Task: estimate the rev-vdW-DF2 result for Ni(EtCp) adsorbed on Ni-terminated δ-Ni2Si(100) (axes b < a < c).
Answer: d(Ni_ads–Si_surf), shortest 2.27 Å, d_min(Ni_ads-Ni_surf) 2.48 Å, d(C_ads–Ni_surf), shortest 2.08 Å, longest intra-adsorbate Ni-C bond length 2.20 Å, longest C-C bond length in the adsorbate 1.53 Å and Ni–H bond length in the adsorbate 1.72 Å

Q: What does rev-vdW-DF2 give for Ni(PF3) on Si-terminated NiSi2(111)?
A: The d(Ni_ads–Si_surf), shortest is 2.31 Å, the d_min(Ni_ads-Ni_surf) is 2.64 Å, the Ni–P bond length in the adsorbate is 2.09 Å and the F–P bond length in the adsorbate is 1.58 Å.